At the r²SCAN with HSE06 band edges level, As(S) in Ag3LaP2S8 (C2/c, no. 15) (8f site, fractional coordinates 0.13, 0.05, 0.02) shows a number of unpaired electrons (q = +1) of 0.00, a number of unpaired electrons (q = 0) of 1 and a number of unpaired electrons (q = -1) of 0.00.
According to r²SCAN with HSE06 band edges, Mg(i) in rock-salt magnesium sulphide (remark: further charges may be stable) has a number of unpaired electrons (q = +2) of 0.00 and a number of unpaired electrons (q = +1) of 1.
According to r²SCAN+rVV10 with HSE06 band edges, Te(i) in Ta6O19Te2 (P63/m, no. 176) (remark: further charges may be stable) has a number of unpaired electrons (q = +4) of 0.00, a number of unpaired electrons (q = +2) of 0.00, a number of unpaired electrons (q = -1) of 1 and a number of unpaired electrons (q = -2) of 0.00.
At the r²SCAN+rVV10 with HSE06 band edges level, Cl(O) in C6H12O2 (P-1, no. 2) (Wyckoff position 2i (0.37, 0.2, 0.49)) shows a number of unpaired electrons (q = +1) of 0.00, a number of unpaired electrons (q = 0) of 1 and a number of unpaired electrons (q = -1) of 0.00.
According to r²SCAN with HSE06 band edges, V(Zn) in ZnDy2S4 (Pnma, no. 62) has a number of unpaired electrons (q = +4) of 0.00, a number of unpaired electrons (q = +3) of 1, a number of unpaired electrons (q = +2) of 0.00, a number of unpaired electrons (q = -1) of 1 and a number of unpaired electrons (q = -2) of 0.00.
According to r²SCAN+rVV10 with HSE06 band edges, Fe(Lu) in LuTlTe2 (R-3m, no. 166) (remark: further charges may be stable) has a number of unpaired electrons (q = -1) of 4 and a number of unpaired electrons (q = -2) of 3.
According to r²SCAN with HSE06 band edges, Co on V's site in V2O3(SeO4)2 (C2/c) has a number of unpaired electrons (q = +4) of 4, a number of unpaired electrons (q = +3) of 5, a number of unpaired electrons (q = +2) of 0.00, a number of unpaired electrons (q = +1) of 1, a number of unpaired electrons (q = 0) of 2 and a number of unpaired electrons (q = -1) of 3.
At the r²SCAN with HSE06 band edges level, C(N) in ZnMg2N2 (I4/mmm, no. 139) shows a number of unpaired electrons (q = +3) of 0.00, a number of unpaired electrons (q = +2) of 1, a number of unpaired electrons (q = +1) of 0.00, a number of unpaired electrons (q = 0) of 1 and a number of unpaired electrons (q = -1) of 0.00.
According to r²SCAN with HSE06 band edges, K(Ba) in BaGeTeO6 (P-6c2, no. 188) has a number of unpaired electrons (q = +1) of 0.00, a number of unpaired electrons (q = 0) of 1 and a number of unpaired electrons (q = -1) of 0.00.
According to r²SCAN with HSE06 band edges, Si on Sb's site in LaPdSbO6 (P312) (remark: further charges may be stable) has a number of unpaired electrons (q = 0) of 1 and a number of unpaired electrons (q = -1) of 0.00.
According to r²SCAN+rVV10 with HSE06 band edges, K on Ba's site in Ba5Se4S (Immm) (site 2a at 0 0 0) (remark: further charges may be stable) has a number of unpaired electrons (q = 0) of 1 and a number of unpaired electrons (q = -1) of 0.00.
According to r²SCAN with HSE06 band edges, V(Ca) in tricalcium diborate (R-3c, no. 167) (remark: further charges may be stable) has a number of unpaired electrons (q = +2) of 0.00, a number of unpaired electrons (q = -1) of 1 and a number of unpaired electrons (q = -2) of 0.00.
According to r²SCAN+rVV10 with HSE06 band edges, Se(i) in HgBaSe2 (Pmc21, no. 26) (remark: further charges may be stable) has a number of unpaired electrons (q = +2) of 0.00, a number of unpaired electrons (q = +1) of 1, a number of unpaired electrons (q = 0) of 0.00 and a number of unpaired electrons (q = -2) of 0.00.
At the r²SCAN with HSE06 band edges level, Cl(O) in SnHfO4 (Cmmm, no. 65) (Wyckoff position 4i (0, 0.31, 0)) (remark: further charges may be stable) shows a number of unpaired electrons (q = +1) of 0.00 and a number of unpaired electrons (q = 0) of 1.
According to r²SCAN with HSE06 band edges, interstitial Co in rhombohedral BaTiO3 (R3m) (remark: further charges may be stable) has a number of unpaired electrons (q = +4) of 3, a number of unpaired electrons (q = +3) of 2, a number of unpaired electrons (q = +2) of 1 and a number of unpaired electrons (q = +1) of 0.00.
According to r²SCAN with HSE06 band edges, Fe on Zn's site in La2ZnPtO6 (P21/c) (remark: further charges may be stable) has a number of unpaired electrons (q = +1) of 5, a number of unpaired electrons (q = 0) of 4 and a number of unpaired electrons (q = -2) of 2.